| Formula | Space group | Case | Theory | Result | experimental value |
|---|---|---|---|---|---|
| Al$_3$CuNiIr | P4mm | - | LDA | electronic DOS in a window of about ±0.4 eV centered on the Fermi energy 0.271 states/eV per atom | - |
| InSe | Pnnm | - | LDA (VWN) | calculated energy band gap 0.16 eV | InSe (phase not stated): band gap 1.3 eV (300 K) |
| YMg$_5$ | Cmmm | - | HSE12s | lowest optical phonon frequency at Γ (imaginary shown as negative) 139.5 1/cm | - |
| RhCuMo$_2$ | P4/mmm | at the lattice parameters of Mo$_2$IrRh | GGA-PBEsol | room-temperature resistivity 34.9 μΩ-cm | - |
| TaSiAs | P4/nmm | - | PET-OMAD-S (machine-learned potential) | single-crystal elastic constant C44 99.27 GPa; ν (Hill average) 0.256; longitudinal sound velocity v$_l$ (polycrystalline) 5.393 km s⁻¹; polycrystalline shear wave velocity 3.090 km s⁻¹; Debye characteristic temperature from elastic data 406.9 K | - |
| Mg$_5$Be$_3$S$_6$Se$_2$ | P3m1 | - | MACE-MPA-0 (machine-learned potential) | G$_H$ 20.18 GPa; Young's modulus (Voigt–Reuss–Hill average) 54.52 GPa; single-crystal elastic constant C11 91.35 GPa; single-crystal elastic constant C12 45.08 GPa; single-crystal elastic constant C13 38.08 GPa; single-crystal elastic constant C33 126.1 GPa | - |
| Pb$_2$HgICl$_3$ | Cm | - | GGA-PBEsol | B$_0$ 10 GPa | - |
| Ag3Au | P63/mmc | - | r2SCAN+SOC | electronic DOS in a window of about ±0.4 eV centered on the Fermi energy 0.270 states/eV per atom; ΔH$_{mix}$ from the P63/mmc end members Au and Ag -55.09 meV/atom | - |